First-principles data

r2SCAN predicts that MnRh4Zn3 [Pmmm] has a Fermi-level DOS projected onto Mn 3d orbitals (per eV per Mn atom) of 0.55, a Fermi-level DOS projected onto Rh 4d orbitals (per eV per Rh atom) of 0.76 and a Fermi-level DOS projected onto Zn 3d orbitals (per eV per Zn atom) of 0.019.